First-principles data

Q: What does HSEsol give for La2 Lu1 O6 Sc1 in Pm?
A: The theoretical minimum direct energy gap is 4.992 eV.

When Ta2O5 (phase not stated) is measured, the band gap is 4.0 eV (approximate).
Task: estimate the HSE06 result for Ta2O5 (tantalum(V) oxide) in Cmmm.
Answer: theoretical Eg 3.58 eV